## YRuO₄ in P2₁/c, (10-1) surface, top layer Y, then RuO, from the bulk band edges
HSE06 hybrid DFT results
ionization potential (IP): 6.27 eV

## NpAl₂ in Fd-3m, (111) surface, top layer 3 Al, then Np
r2SCAN meta-GGA results
electron work function: 4.39 eV

## TmPd2Si2 in I4/mmm, (101) surface, ending in half a plane of Tm over Pd
r2SCAN meta-GGA results
electron work function: 3.61 eV

## Zr3O3N2 in Cmcm, N vacancy
r2SCAN with HSE06 band edges results
(3+/2+) level relative to the valence band maximum: 1.65 eV
(3+/2+) level's depth below the conduction band minimum: 2.43 eV
(2+/1+) level relative to the valence band maximum: 2.19 eV
(2+/1+) level's depth below the conduction band minimum: 1.88 eV

## La₂AuGaAl₆ in P4mm, (100) surface, top layer LaGaAl₃, then LaAuAl₃
r2SCAN meta-GGA results
electron work function: 3.85 eV

## TiV₂Ru in Immm, neutral Ti vacancy (Vac(Ti)), Ti-rich limit
r2SCAN meta-GGA results
unrelaxed formation energy E_f: 4.09 eV
net magnetic moment change Δμ: 0.0 Bohr magnetons

## cotunnite-type europium(II) chloride, (011) surface, top layer Cl, then Cl and Eu, from the bulk band edges
HSE06 hybrid DFT results
ionization potential (IP): 5.59 eV

## enargite-type copper thiophosphate, Mg substitutional on Cu (Mg(Cu)), Wyckoff position 2a (0, 0.15, 0)
r2SCAN with HSE06 band edges results
remark: further charges may be stable
spectral width of the emission at T = 300 K (h⁺ capture, initial q = -1): 0.38 eV

## Cu2Al2SeS3 in C2, (20-1) surface, ending in Cu over S, from the bulk band edges
HSE06 hybrid DFT results
electron affinity (EA): 3.20 eV

## Sc₃Ni₂RhSn₃ in P-62m, (10-10) surface, top layer a half-occupied layer of ScRhSn, then Sn
r2SCAN meta-GGA results
average surface stress (fxx + fyy)/2 (positive in tension): 1.2 N/m

## TlBiS₂ (thallium bismuth sulfide) in R-3m, Cr substitutional on Bi (Cr(Bi)), in the growth environment that most promotes this defect
r2SCAN+rVV10 with HSE06 band edges results
formation energy with the Fermi level at midgap: 0.66 eV

## BaCu₃InS₄ in Ama2, (110) surface, top layer 3 S, then CuS
r2SCAN meta-GGA results
average surface stress (fxx + fyy)/2 (positive in tension): 1.0 N/m